Q: What does r2SCAN give for the F-H pair (F off-centre on a vacant Mo site and interstitial H) in cubic molybdenum (No. 229) (108-site supercell, 2.66 Å apart, sharing 2 host neighbours, F beside 5 Mo, H beside 4 Mo)?
A: The shortest H-Mo distance is 1.85 Å.

Q: What does LAK with a full core hole on r2SCAN geometries give for the mean spectrum of 8 random O atoms in amorphous InGaO_x (In/Ga = 2/1) (defect-free, quenched sample 3, 1 eV broadening, energy scale calibrated to ZnO's measured peak) (remark: such values missed their lab check; a learned potential made the glass)?
A: The onset of the O K-edge absorption (where the cross-section reaches 0.25 Mb) is 531.46 eV, the centroid of the O K-edge absorption (over 528 to 548 eV) is 538.36 eV, the peak energy of the O K-edge absorption (1st of 2 peaks) is 533.3 eV and the peak energy of the O K-edge absorption (2nd of 2 peaks) is 538.8 eV.

Q: What does r2SCAN+rVV10 give for a single Mg adatom at a B step (with a triangular microfacet) of Pt(111) (remark: this method missed its lab check on barriers; the slab's magnetism may be an artefact)?
A: The hopping barrier on the upper terrace is 0.147 eV, the hopping barrier along the step's foot is 0.231 eV, the barrier for descending the step by a hop, from its upper edge is 0.512 eV, the Ehrlich-Schwoebel barrier by a hop (descent saddle less terrace saddle) is 0.455 eV, the barrier for descending the step by exchange, from its upper edge is 0.755 eV and the Ehrlich-Schwoebel barrier by exchange (descent saddle less terrace saddle) is 0.697 eV.

Task: estimate the r2SCAN+rVV10 result for diffusion of the pair of substitutional S and a vacancy on Ni sites along the coincidence interface of NiAl(110) with two sheets of graphene (matched at 9:20 surface cells, rotated by 30°, graphene strained by 0.8% and -1.2%) (remark: the same calculation in r2SCAN missed its lab check; an idealized interface; a path might leave an antisite behind).
Answer: migration barrier (along [1-10]) 2.07 eV, migration barrier in the easiest direction minus the bulk's -0.92 eV and migration barrier in the easiest direction minus the bulk's, plus the segregation energy -3.85 eV

Q: What does PBEsol give for the band of the Si-H stretch of SiH bonded to three Si (4 modes per cell) at the reacting site after the step BCl3(g) → BCl2* + Cl* (at two bonded surface atoms (bare Si and bare Si)) on (110)-oriented silicon with hydrogen surface termination outside the reaction site (1.3 nm² cell) (remark: the product may have lower forms)?
A: The mean length of the stretching bonds is 1.505 Å.

Q: What does LAK on r2SCAN geometries give for an O atom (bonded to 2 In and 1 Ga; 2.89 Å from the defect) at an O vacancy holding one H (charge -1; as H on metal; the missing O was bonded to 2 In and 2 Ga; nearest metals Ga at 1.6 Å, In at 2.1 Å, Ga at 2.2 Å, In at 2.8 Å and Zn at 3.4 Å) in In-Ga-Zn oxide (amorphous, 3:2:1 metal atomic ratio) (remark: such values missed their lab check; a learned potential made the glass; it may ionize in a larger cell; metals trap two of the electrons, and in HSE06 such forms are almost never as stable as charge +1)?
A: The quadrupole coupling C_Q of ¹⁷O is 4.15 MHz.

Q: What does r2SCAN give for a Ga atom (bonded to 5 O; 3.97 Å from the defect) at an O vacancy with one H 3.2 Å away (charge -1; as H on metal; the missing O was bonded to 3 Ga; the metals nearest to the vacant site are Ga at 1.6 Å, In at 1.8 Å, Ga at 2.1 Å, Ga at 3.1 Å and Ga at 3.4 Å) in amorphous InGaO_x (In/Ga = 1/5) (remark: such values missed their lab check; a learned potential made the glass; metals trap two of the electrons, and in HSE06 such forms are almost never as stable as charge +1)?
A: The quadrupole coupling C_Q of ⁷¹Ga is 18.2 MHz and the field-gradient asymmetry η is 0.40.

Q: What does LAK on r2SCAN geometries give for heavily Te-doped diamond (Fd-3m, doping concentration 5.5 × 10²¹ cm⁻³, 3.12% of C lattice sites) (periodic array of neutral dopants, at the undoped r2SCAN lattice, site symmetry 3m, no spin-orbit coupling) (remark: not checked against measurements; another form is close in energy, and other methods may prefer it; its carriers are neither clearly free nor bound)?
A: The shift on doping of the lowest level into which the valence band edge splits is 0.148 eV, the spectral weight of the lowest level into which the valence band edge splits is 55 %, the shift on doping of the second-lowest level into which the valence band edge splits is 0.234 eV and the spectral weight of the second-lowest level into which the valence band edge splits is 28 %.

Task: estimate the r2SCAN+rVV10 result for dicobalt hexacarbonyl tert-butylacetylene adsorbed on hydroxylated hexagonal La2O3(0001), with 10.0 OH per nm² (coverage 0.83 per nm², intact) (remark: one of several forms of this termination; the surface is metastable, as it has a lower form; a bond of the surface opens).
Answer: largest change in Co-Co bond length on adsorption 0.057 Å

Task: estimate the r2SCAN+rVV10 result for a Cl atom (in ClGa; bonded to Ga; accepting an H bond from O) of the adsorbed product of the step O-GaCl2* + H → O-GaCl* + HCl (earlier: GaCl3 monomer binds at O-H and loses Cl as HCl) on α-cristobalite SiO2(101) slab with single (Q3) silanols at a coverage of 4.9 nm⁻² (coverage 0.61 per nm²) (remark: the product may have lower forms).
Answer: bond length Cl-Ga 2.20 Å, hydrogen-bond length from H to its acceptor (accepted from O) 2.19 Å and height above the adsorbate-free surface's top heavy atom 1.9 Å

Q: What does r2SCAN ΔSCF give for a Ga atom (neighbours O at 1.81, 1.84, 1.89 and 1.96 Å; nearest metal Zn at 2.78 Å; 2.93 Å from the defect) at interstitial H (charge +1; as a hydroxyl; nearest metals Ga at 2.4 Å, Zn at 2.5 Å, Zn at 2.6 Å, Zn at 2.8 Å and Ga at 2.9 Å) in amorphous Ga-Zn oxide (Ga:Zn = 1:2) (remark: not checked against measurements; a learned potential made the glass; includes a lasting rearrangement of the glass; without the cell's charged background, about 0.2 eV higher per unit of positive charge)?
A: The core-level Ga 2p binding-energy shift (relative to its element's mean in the defect-free film) is 0.50 eV.

Task: estimate the HSE06 on r2SCAN geometries result for an O atom (bonded to 1 In and 3 Zn; 3.30 Å from the defect) at interstitial H (charge -1; as a hydroxyl; nearest metals Zn at 2.5 Å, Zn at 2.6 Å, Zn at 2.6 Å, Ga at 2.7 Å and In at 2.7 Å) in amorphous In-Ga-Zn oxide (In:Ga:Zn = 2:1:3) (remark: such values missed their lab check; a learned potential made the glass; it may ionize in a larger cell; metals trap two of the electrons, and in HSE06 such forms are almost never as stable as charge +1; the sign means little, as η is near 1).
Answer: quadrupole coupling C_Q of ¹⁷O -2.20 MHz